Computed values

crystal, space group, expt., theory, formation energy [eV per atom]
Zr3Ho4O12, "P-1, triclinic", -, r2SCAN, -3.88
Al3SmBr12, "P3_121, trigonal", -, r²SCAN+rVV10, -1.46
Sc3MgCu4, R-3m, -, r2SCAN, -0.23
ZrRhCu2, Pmmn, -, r²SCAN+rVV10, -0.43
La3NTe3, "Pnma, orthorhombic", -, HSE06, -1.81
FeY3O6, "Cmc2_1, orthorhombic", -, r²SCAN+U, -3.40
ZnPd7P2, "I4/mmm, tetragonal", -, r2SCAN, -0.50
SnCdNa2S4, "I-4, tetragonal", -, r2SCAN, -0.95
CuPdS2, P21/c, -, r2SCAN, -0.10
gamma-Zn8Cu5, -, "formation enthalpy = -158 kJ/mol, or -0.126 eV/atom (298 K)", r2SCAN, -0.13
Sn2Ba3, "P4_32_12, tetragonal", -, r²SCAN+rVV10, -0.83
LaTa3O9, Pnma, -, r²SCANh, -3.33
Nb2FeMg2O8, "C2/c, monoclinic", -, r²SCAN+U, -2.83
Bi3Rh2Ca3, "Cmcm, orthorhombic", -, PBEsol, -0.64
cubic Sc2O3, -, formation enthalpy = -1909 kJ/mol (cubic), r2SCAN, -3.86
ScNaO2, "R-3m, rhombohedral", -, r2SCAN, -2.83
FeMnB2, "Amm2, orthorhombic", -, r2SCAN, -0.39
SnCdCu2Te4, "I-42m, tetragonal", -, r2SCAN, -0.27
Cu4Pr2CaP4, "P-3m1, trigonal", -, r2SCAN, -0.95
ScHo3O6, "R-3, rhombohedral", -, HSE06, -3.75
Bi3Ba, "Pm-3m, cubic", -, r²SCAN+rVV10, -0.56
GaMgTm, "P-62m, hexagonal", -, r2SCAN, -0.55
CuV12Ge3, "Pmmm, orthorhombic", -, r2SCAN, -0.27
CdAsP, "Pna2_1, orthorhombic", -, r²SCAN+rVV10, -0.12
Mo3Al2O12, "Pbcn, orthorhombic", -, r2SCAN, -2.46
ZnKSb, "P-6m2, hexagonal", -, r2SCAN, -0.51
TiTe3, "P2_1/m, monoclinic", -, r²SCAN+rVV10, -0.58
Mg2SrSb2, "P-3m1, trigonal", -, r²SCAN+rVV10, -0.93
chalcopyrite AlCuS2, -, -, HSE06, -0.99
SmP3O9, "C222_1, orthorhombic", -, r²SCAN+rVV10, -2.76
Sr3Ir(CN)3, P63/m, -, r2SCAN, -0.77
RbCu3Se2, C2/m, -, HSE06, -0.58